Simulation summary

| formula | system | method | result |
|---|---|---|---|
| gaseous GeH3Et | name: ethylgermane | ωB97X-D3(BJ) | center-to-ligand Ge-H separation 1.538 Å; center-to-ligand Ge-C separation 1.956 Å; narrowest C–Ge–H angle 110 °; largest C–Ge–H bond angle 111 °; minimum bond angle θ(H–Ge–H) 108 °; widest H–Ge–H angle 109 ° |
| transition state in the aqueous oxidation of the Ge-H bond of GeH2(SiH3)-H (a cluster model of SiGe) by peracetic acid | 3 further explicit waters, etchant at 1 mol/L, one-step oxidation; at this point: Ge-O forms, H-O forms, Ge-H breaks and O-O breaks | B3LYP-D4/C-PCM | d(Ge–H) for the bond to the leaving group 1.637 Å; imag. freq. (abs. value) 790 cm-1; interatomic distance r(Ge-O) for the developing bond 2.976 Å; ∠(incoming group···central atom–leaving group) 10 ° |
| gaseous GeH2(iBu)⁺ | singlet, cation of: dihydrido(isobutyl)germanium | ωB97X-D3(BJ) | center-to-ligand Ge-H separation 1.524 Å; center-to-ligand Ge-C separation 1.914 Å; narrowest C–Ge–H angle 120 °; largest C–Ge–H bond angle 124 °; H–Ge–H angle 116 ° |
| transition state in the aqueous cleavage of the Ge-H bond of GeH(SiH3)2-H (a cluster model of SiGe) by water | 3 further explicit waters, in pure water, direct path with no adduct; at this point: Ge-O forms, Ge-H breaks and 4 H transfers | B3LYP-D4/C-PCM | d(Ge–H) for the bond to the leaving group 1.812 Å; imag. freq. (abs. value) 259 cm-1; interatomic distance r(Ge-O) for the developing bond 2.097 Å; ∠(incoming group···central atom–leaving group) 172 ° |
| third transition state in the aqueous cleavage of the Ge-H bond of GeH(GeH3)F-H (a cluster model of germanium) by OH⁻ | 3 further explicit waters, etchant at 1 mol/L, associative path; at this point: H transfer | B3LYP-D4/C-PCM | d(Ge–H) for the bond to the leaving group 3.366 Å; imag. freq. (abs. value) 754 cm-1 |
| second transition state in the aqueous cleavage of the Ge-H bond of Ge(GeH3)F2-H (a cluster model of germanium) by HF | 3 further explicit waters, etchant at 1 mol/L, associative path; at this point: Ge-H breaks and H transfer | B3LYP-D4/C-PCM | d(Ge–H) for the bond to the leaving group 1.858 Å; imag. freq. (abs. value) 698 cm-1 |
| transition state in the aqueous oxidation of the Ge-H bond of Ge(GeH3)(OH)2-H (a cluster model of germanium) by H2O2 | 3 further explicit waters, etchant at 1 mol/L, one-step oxidation; at this point: Ge-O forms, H-O forms, Ge-H breaks, O-O breaks and 4 H transfers | B3LYP-D4/C-PCM | d(Ge–H) for the bond to the leaving group 1.675 Å; imag. freq. (abs. value) 932 cm-1; interatomic distance r(Ge-O) for the developing bond 2.917 Å; ∠(incoming group···central atom–leaving group) 14 ° |
| the third transition state in the aqueous cleavage of the Ge-H bond of Ge(OH)3-H by OH⁻ | 3 further explicit waters, etchant at 1 mol/L, associative path; at this point: H transfer | B3LYP-D4/C-PCM | d(Ge–H) for the bond to the leaving group 3.343 Å; imag. freq. (abs. value) 1216 cm-1 |